Simulation summary

1. monoclinic PtNi$_{5}$(1 0 0) surface (space group C2/m), 12.2 Å thick film: PBEsol magnetization M 0.64 Bohr magnetons per atom
2. trigonal CdZnTe$_{2}$ (space group P3m1), $\mathrm{Hg_{Cd}}$ (site 3 of 3), 1 out of 12: PBEsol a 4.421 Å, unit-cell parameter c 21.98 Å, mean dopant–neighbour distance over the 4 closest atoms 2.789 Å, change in average atomic volume 0.079 %
3. hexagonal WSiC$_{2}$ (space group P6$_{3}$mc): PBE (remark: doubtful: it includes the strain energy of another functional's geometry) E$_{form}$ 0.28 eV atom⁻¹
4. InGaAl2N4(11-20) (space group P3m1, trigonal), 8.1 Å thick film: PBEsol ionization potential (IP) 5.46 eV
5. baddeleyite (ZrO$_{2}$), (0 1 0) surface plane, 7.8 Å thick film: PBE ionization potential (IP) 3.67 eV
6. monoclinic AlGaAs$_{2}$(0 1 0) surface (space group Cm), 7.9 Å thick film: rSCAN calculated minimum vertical band gap 1.986 eV
7. fluorite-type CoSi$_{2}$(1 1 1) surface (space group Fm$\bar{3}$m), 18.6 Å thick film: r2SCAN density of states N(E) averaged over approximately E$_{F}$ ± 0.2 eV 0.467 states/eV per atom
8. monoclinic Mg$_{2}$Zn$_{3}$CdO$_{6}$ (space group Cm): PBE E$_{form}$ -1.76 eV atom⁻¹
9. NaZnAs (space group P4/nmm), neutral Zn vacancy, under +2.25% of biaxial strain in the (001) plane, 24-atom cell, from the pure elements: PBEsol defect formation enthalpy ΔH$_{f}$ 1.28 eV
10. Ta3NbN4 (space group Pm), Zr substituting for Ta (site 1 of 3), 8.33% Zr: PBE a 5.656 Å, b 3.238 Å, unit-cell parameter c 5.751 Å, mean dopant–neighbour distance over the 4 closest atoms 2.197 Å, change in average atomic volume 1.077 %
11. W4GaS8 (space group F-43m): PET-OMat-S (machine-learned potential) E$_{form}$ -0.67 eV atom⁻¹
12. rhombohedral TaNb$_{3}$C$_{4}$(11$\bar{2}$0) surface (space group R$\bar{3}$m), 4.7 Å thick film: PBEsol work function φ 4.10 eV
13. monoclinic PbZnO$_{2}$(0 1 0) surface (space group P2$_{1}$/m), 16.5 Å thick film: r2SCAN mean distance to the closest neighbouring atom 1.987 Å, extent of the slab's atomic coordinates along the surface normal 13.58 Å, shortest interatomic contact 1.798 Å
14. NiAs-type TiS, $\mathrm{Va_{S}}^{×}$, 36-atom host supercell: PBEsol average outward breathing displacement of the defect's nearest neighbours 0.052 Å, maximum atomic displacement in the host lattice 0.054 Å
15. orthorhombic ZnBi (space group Pbca): LDA calculated energy band gap 0.00 eV
16. chalcopyrite CuAlSe$_{2}$: LDA a 5.508 Å, unit-cell parameter c 10.94 Å; vs observed: a = 5.61 Å (298 K)